{"formula": "Cs₂KNa₃I₆", "sg": "Cm", "xc": "GGA-PBEsol", "hole effective mass (harmonic mean over directions) [m_e]": 0.978, "mixing enthalpy with respect to P3̄m1 CsK₂I₃ and P3̄m1 CsNa₂I₃ [meV atom⁻¹]": 5.074}
{"formula": "TaTiRu4Rh2Al4", "sg": "I4mm", "xc": "MACE-MPA-0 (machine-learned potential)", "mean atomic volume [Å3/atom]": 14.2}
{"formula": "InAl₃P₃As", "sg": "Pmm2", "case": "neutral missing P atom (site 3 of 3), 64-atom cell, μ_i = μ_i(pure element)", "xc": "HSE", "remark": "doubtful: it includes the strain energy of another functional's geometry", "E_f [eV]": 4.87}
{"formula": "SnBr2", "sg": "Pnma", "case": "neutral Br interstitial, 24-atom cell", "experiment": "undoped SnBr2 (Pnma): band gap = 3.4 eV", "xc": "HSE", "theoretical largest energy gap near the Fermi level [eV]": 2.650, "theoretical HOMO-LUMO gap [eV]": 0.000}